Calculations on MnSiO3 clinopyroxene with PBE+D3, Reuss's bound, as under hydrostatic pressure (remark: D3 may have made this false) yield a K0 of 70 GPa. Measurements on it find a bulk modulus of 102 GPa (clinopyroxene P21/c).
With revPBE, we obtain for calcite-type MnCO3 a K0 of 85 GPa. Experimentally, it has a bulk modulus of 114 GPa (rhodochrosite, 300 K).